Simulation summary

We ran hybrid DFT (HSE06) on C replacing O adjacent to Ca replacing Hf (CO–CaHf) in m-hafnium oxide (charge -1, spin 1/2, on the O site with 3 Hf at a mean 2.08 Å, about C1 symmetry, nucleus: Hf with 7 O at 2.04 to 2.23 Å, 3.11 Å from the atom with the most spin) (remark: the isotropic part lacks core polarization) and found that its smallest-magnitude principal value of the ¹⁷⁷Hf hyperfine tensor is 22.9 MHz, its intermediate-magnitude principal value of the ¹⁷⁷Hf hyperfine tensor is 23.4 MHz and its ¹⁷⁷Hf principal hyperfine coupling constant (largest in magnitude) is 28.3 MHz.